DFT results

gaseous CoCp(chd), name: (1,3-cyclohexadiene)(cyclopentadienyl)cobalt by r2SCAN-D4//ωB97X-D3(BJ) (remark: not checked against measurements; the double hybrid and the other functionals disagree) → first vertical ionization energy 6.67 eV, first adiabatic ionization energy 6.31 eV, adiabatic electron affinity -0.09 eV, vertical detachment energy (VDE) of the anion 0.27 eV